Compound & System & Functional & Remark & Total spin moment in charge state -1 [μB] & Shortest bond distance from the Ti atom, to a neighbouring O, charge state -1 [angstrom] & IAO partial charge on Ti (charge state -1) [e] & Peak single-atom spin from Hirshfeld population analysis, on Ti, in the -1 charge state [μB] \\
\hline
Ti on Hf's site near the interface of monoclinic HfO2(001) on amorphous SiO2 & 0.8 Å into the monoclinic HfO$_{2}$ layer from interface 2, 7-fold coordinated by O & hybrid DFT (HSE06) & one site in one model & 1 & 1.826 & 1.42 & 0.89 \\